Compound	Symmetry	Case	Theory	Remark	Result
GaSi₃C₃N	Pm	neutral Vac_Ga, 32-atom cell	optB86b-vdW	doubtful: the moment doesn't fit the electron count, so bands are partly filled on this k-mesh	total spin magnetic moment of the cell 2.443 μB; maximum spin magnetic moment on a single atom 0.337 μB
YGa3Al2	P-3m1	(11-20) surface, 11.3 Å film	vdW-DF-C09	-	workfunction 3.9 eV
TaRhAl₂	P4/mmm	-	r²SCAN	-	unit-cell parameter a 2.924 Å; lattice constant c 6.938 Å
YScGe₂	Pmc2₁	(110) facet, 9.4 Å film	PET-MAD-S 1.6 (machine-learned potential)	-	surface energy 1.4 J/m²
Ag₂HgSiSeTe₃	Cm	-	PBEsol	-	volume per atom 29 A^3/atom
NiCl₂	P6₃mc	isolated sheet, 2 layers	HISS	doubtful	CBM effective mass 1.30 m_e
GaAlPSb	Cm	(010) surface, 8.2 Å film	r²SCAN	-	ionization energy 5.1 eV
ZrTe₂	R3̄m	isolated sheet, 2 layers	HSEsol+SOC	-	N(E) within ~0.2 eV of EF 0.181 states/eV per atom
SrScCuSeTe₂	Cmcm	-	PBEsol	-	bulk modulus K 52 GPa
NaAl11N12	P1	close pair	r²SCAN	-	total spin magnetic moment of the cell 4 μB; maximum spin magnetic moment on a single atom 0.672 μB
Ta₂Mo₉	P1̄	(001) facet, 13.6 Å film	HISS+SOC	-	calculated VBM–CBM gap 0.0 eV
NiAs-type PtSn	P6₃/mmc	Lu_Pt, 1 in 16	r²SCAN	-	N(E) within ~0.4 eV of EF 0.398 states/eV per atom
ThC	-	(001)-oriented film, about 8 Å thick	v2-sregTM	-	N(E) within ~0.2 eV of EF 0.404 states/eV per atom
Ga₂Al₅P₄Sb₃	R3m	-	r²SCAN+SOC	-	calculated E_LUMO − E_HOMO 0.000 eV
Hf₂Ta₂NbC₅	I4/mmm	-	HISS	-	calculated VBM–CBM gap 0.0 eV
KGaPo2	I4/mcm	(101) surface, 8.2 Å film	PBEsol	-	ionization energy 4.4 eV